Calculated properties

r²SCAN run on orthorhombic Cu₂MnGeS₄ finished: Cu RMS displacement per axis at 298 K = 0.123 Å, Mn RMS displacement per axis at 298 K = 0.113 Å, Ge RMS displacement per axis at 298 K = 0.089 Å, S RMS displacement per axis at 298 K = 0.097 Å